Simulation summary

1. Ru2NiAl2 (I4mm): HSE06 (remark: doubtful: it includes the strain energy of another functional's geometry) energy of formation -0.52 eV per atom